MgAl2GeN4(110) surface (I-42m)
functional: DD-RSH-CAM, as a correction to r2SCAN
remark: from the mean of two faces 0.8 eV apart
electron affinity by DD-RSH-CAM: 1.66 eV
ionisation energy by DD-RSH-CAM at the most stable face: 7.16 eV

Ga3AlN4 (Pm), (001) surface
functional: DD-RSH-CAM, as a correction to r2SCAN+rVV10
electron affinity by DD-RSH-CAM: 2.54 eV
ionisation energy by DD-RSH-CAM at the most stable face: 6.85 eV

Tl2SnO3 (Pnma), (101) surface
functional: DD-RSH-CAM, as a correction to r2SCAN
electron affinity by DD-RSH-CAM: 2.73 eV
ionisation energy by DD-RSH-CAM at the most stable face: 4.81 eV

pyrite-type magnesium ditelluride(100) surface (Pa-3)
functional: DD-RSH-CAM, as a correction to r2SCAN
electron affinity by DD-RSH-CAM: 3.54 eV
ionisation energy by DD-RSH-CAM at the most stable face: 5.56 eV